Calculated properties

tetragonal MgLaY (I4mm), (100) face, 3.7 Å film / PET-MAD-S 1.6 (machine-learned potential) / specific surface energy: 0.94 J/m²
CaCu2GeSe4 (I-42m) / r²SCAN+rVV10+SOC / theoretical minimum direct band gap: 0.987 eV
monoclinic AuAsTe (P2<sub>1</sub>/c), (001) face, 12.9 Å film / LDA / electron work function: 4.96 eV
tetragonal copper aluminium diselenide (P4<sub>2</sub>/m), neutral vacant selenium site, 32-atom cell / r²SCAN+D3(BJ)-ATM / theoretical width of the largest electronic gap close to E<sub>F</sub>: 2.400 eV / theoretical energy gap between occupied and unoccupied states: 2.400 eV [expt.: undoped CuAlSe2 (chalcopyrite, I-42d): band gap = 2.67 eV (298 K)]
α-titanium aluminum carbide 312, substitutional germanium impurity at the carbon site, 1 in 16 / mBEEF (remark: doubtful: it includes the strain energy of another functional's geometry) / substitution energy: 4.01 eV
HoSb (Fm-3m), (110) surface, 4.3 Å film / PBEsol / mean nearest-neighbor separation: 3.017 Å / vertical distance between the film's topmost and bottommost nuclei: 2.727 Å / minimum interatomic distance: 3.017 Å
triclinic La<sub>6</sub>Ge<sub>3</sub>I<sub>5</sub> (P-1), substitutional tellurium impurity at the iodine site (site 2 of 3), 1 in 10 / HISS / electronic DOS in a window of about ±0.4 eV centered on the Fermi energy: 0.149 states/eV per atom
tetragonal Y<sub>5</sub>Bi<sub>4</sub>Se (I4/m), neutral vacant yttrium site (next to 4 Bi and 2 Se), 30-atom cell, from the pure elements / PBEsol / E<sub>form</sub>: 2.63 eV
ε1-copper germanide, (001) face, 4.5 Å film / r2SCAN / electron work function: 4.71 eV [expt.: Cu3Ge (ε1 (orthorhombic), Pmmn): work function = 4.47 eV (film, epitaxial on c-plane sapphire, twinned, average over surface, KPFM)]
Cu3Zn (I4/mmm), Ag substituting for Cu (site 2 of 2), 1 in 24 / PET-OMat-S (machine-learned potential) / substitution energy: 0.35 eV
Hf2Au3 (P4/nmm), (001) surface, 14.9 Å film / HSE06 / electronic DOS in a window of about ±0.2 eV centered on the Fermi energy: 0.799 states/eV per atom
B<sub>4</sub>CO<sub>4</sub>, (110) film, about 12 Å thick (on the ordered crystal's own axes), with Se for the outermost O / BLYP / ionization potential (IP): 5.01 eV
cubic Mo<sub>6</sub>IrPt (Pm-3), substitutional copper impurity at the iridium site, 1 in 4 / r2SCAN / substitution energy: 0.69 eV
Ca5MnP4 (Cm), (010) surface, 8.1 Å film / HSE06 (remark: not the ground state) / ionization potential (IP): 3.36 eV
tetragonal VFe<sub>2</sub>Pt<sub>3</sub> (P4/mmm) / HSE06 / theoretical band gap: 0.00 eV
tetragonal Sn<sub>2</sub>Cd<sub>3</sub>SeTe<sub>4</sub> (I4/mmm) / r2SCAN / electronic DOS in a window of about ±0.4 eV centered on the Fermi energy: 0.181 states/eV per atom